Simulation summary

Crystal; Space group; System; Functional; Remark; Calculated E_gap [eV]
tellurium disulfide; #166; -; GW (G₀W₀@HSE06); -; 0.8
ordered PbSnSe₀.₅Te₁.₅; #160; -1% (0001) biaxial strain; rev-vdW-DF2; doubtful: the gap is so narrow that the bands may be crossed or inverted; 0.1